| Crystal | Symmetry | Case | Method | Result |
|---|---|---|---|---|
| TaAlAg₄ | F4̄3m | - | HSE06 | mean density of states in a window of roughly ±0.2 eV centred on EF 0.933 states/eV per atom |
| CdZnGe2Bi4 | I-4 | - | r2SCAN | mean density of states in a window of roughly ±0.2 eV centred on EF 0.082 states/eV per atom |
| CoBi | P6₃/mmc | - | PBEsol | mean density of states in a window of roughly ±0.2 eV centred on EF 0.838 states/eV per atom; mean magnitude of the group velocity on the Fermi surface 4.146 10⁵ m/s; modulus of rigidity (Hill average) 60.31 GPa; E_Hill 155.7 GPa; elastic modulus C11 185.5 GPa; elastic modulus C12 89.59 GPa |
| Zr₂Cu₃ | P4/nmm | - | MS-PBEl | mean density of states in a window of roughly ±0.2 eV centred on EF 0.562 states/eV per atom |
| TaTiSi₂P₂ | P4mm | - | PBEsol | mean density of states in a window of roughly ±0.2 eV centred on EF 0.243 states/eV per atom; modulus of rigidity (Hill average) 88.62 GPa; E_Hill 226.2 GPa; elastic modulus C11 312.1 GPa; elastic modulus C12 99.46 GPa; elastic modulus C13 78.58 GPa |
| MgTaCu₂ | P4/mmm | - | r2SCAN | mean density of states in a window of roughly ±0.2 eV centred on EF 0.577 states/eV per atom; mean magnitude of the group velocity on the Fermi surface 5.897 10⁵ m/s |
| V2AlO | P63/mmc | - | HSE12 | mean density of states in a window of roughly ±0.2 eV centred on EF 0.380 states/eV per atom |
| Cu₂Sb | Fm3̄m | constrained to the Rh₂Sb lattice | WC | mean density of states in a window of roughly ±0.2 eV centred on EF 0.364 states/eV per atom; mean magnitude of the group velocity on the Fermi surface 9.274 10⁵ m/s |
| cubic perovskite BaMoO₃ | Pm3̄m | (001)-plane biaxial strain: +3.6%, cell clamped out of plane | TPSS | mean density of states in a window of roughly ±0.2 eV centred on EF 0.442 states/eV per atom; E_strain 40.33 meV per atom; average in-plane stress (σxx + σyy)/2 (tensile > 0) 12.71 GPa |
| TiFeCoSi | F4̄3m | +1.5% isotropic strain within the (001) plane | MS-B86bl | mean density of states in a window of roughly ±0.2 eV centred on EF 0.414 states/eV per atom; mean magnitude of the group velocity on the Fermi surface 2.564 10⁵ m/s; spin polarization near the Fermi level 100 %; highest spin moment of any atom 0.673 μB; E_strain 3.336 meV per atom; average in-plane stress (σxx + σyy)/2 (tensile > 0) 3.216 GPa |
| TiPdPtIn | F4̄3m | - | PBEsol | mean density of states in a window of roughly ±0.2 eV centred on EF 0.802 states/eV per atom; mean magnitude of the group velocity on the Fermi surface 3.099 10⁵ m/s; free-carrier plasma energy averaged over all directions 3.698 eV; direction-averaged resistivity scaling figure of merit (ρ0λ) 12.24 10⁻¹⁶ Ω m² |
| NbPd | Pmma | - | rev-vdW-DF2 | mean density of states in a window of roughly ±0.2 eV centred on EF 0.956 states/eV per atom; mean magnitude of the group velocity on the Fermi surface 3.751 10⁵ m/s |